Q: What does rev-vdW-DF2 give for a neutral Se-site vacancy (V_Se) (site 4 of 5) in NbW3S3Se5 in Pm, #6 (supercell of 24 atoms) (remark: doubtful: the average over energy may be far from the value at the Fermi level itself, and can even change the other way)?
A: The density of states within about 0.4 eV of the Fermi level is 0.204 states/eV per atom.

Q: What does MACE-MPA-0 (machine-learned potential) give for CoNi2Al4 in R-3m?
A: The formation energy is -0.60 eV/atom.